DFT results

the reaction N2* → 2 N* on Ni-terminated δ-Ni2Si(100) (axes b < a < c) was studied in RPBE//rev-vdW-DF2 (remark: a much lower path may exist), where its E_a from the adsorbed reactant equals 3.07 eV and its saddle-point energy with respect to the gaseous reactant equals 2.52 eV. Within optB88-vdW//rev-vdW-DF2, the reaction Rh(C2H4)2(acac)* → Rh(C2H4)(acac)* + C2H4* on Rh(211) (acac: acetylacetonate) (remark: the same calculation in rev-vdW-DF2 missed its lab check; DFT didn't follow the whole path) is found to have an E_a from the adsorbed reactant of 0.30 eV and a saddle-point energy with respect to the gaseous reactant of -2.46 eV. Within r²SCAN+rVV10//rev-vdW-DF2, the surface reaction NH2NH_ads → NHNH_ads + H_ads on single-crystal Mo(110) (remark: the same calculation in rev-vdW-DF2 missed its lab check) is found to have an E_a from the adsorbed reactant of 1.00 eV. the surface reaction CH3NC(CH3)NCH2_ads → CH3NC(CH3)NCH_ads + H_ads on single-crystal Ru(0001) was studied in optB88-vdW//rev-vdW-DF2 (remark: the same calculation in rev-vdW-DF2 missed its lab check), where its E_a from the adsorbed reactant equals 0.56 eV and its saddle-point energy with respect to the gaseous reactant equals -2.78 eV. Within rev-vdW-DF2, the reaction AlBrI2* → AlBrI* + I* on Al-terminated Al3Ta(110) (remark: this method missed its lab check) is found to have an E_a from the adsorbed reactant of 0.35 eV and a saddle-point energy with respect to the gaseous reactant of -2.25 eV. CH3CHCH3* → CH3CCH3* + H* on the Si-terminated C54-TiSi2(111) surface was studied in r²SCAN+rVV10//rev-vdW-DF2 (remark: the same calculation in rev-vdW-DF2 missed its lab check), where its E_a from the adsorbed reactant equals 0.96 eV. dissociation of adsorbed SiBr2I2 into SiBr2I* and I* on Si-terminated t-MoSi2(112) (tetragonal) was studied in r²SCAN+rVV10//rev-vdW-DF2 (remark: the same calculation in rev-vdW-DF2 missed its lab check; an adsorbate has partly split), where its E_a from the adsorbed reactant equals 0.59 eV. Within rev-vdW-DF2, the transfer of SiI2 from adsorbed cyclo[CH(SiI2)CHCHCHCH] to the Si-terminated TiSi(210) surface (axes b < c < a) to leave adsorbed cyclopentadienyl (remark: this method missed its lab check; close to its periodic image, so may depend on the cell's size; the saddle is mainly another motion than the bond's breaking; further bonds break past the saddle) is found to have an E_a from the adsorbed reactant of 0.19 eV.